DFT results

formation of AlCl(OH)₂(H₂O) and SbH₃ from HCl and Al(OH)₂(SbH₂)(H₂O) in aqueous solution, undissociated molecules at 1 mol/L in pure water, no explicit solvent by ωB97M-V/C-PCM//B3LYP-D4 (remark: checked against only a few measurements) -> free energy of reaction ΔG_r (T = 25 °C) -119.4 kJ mol⁻¹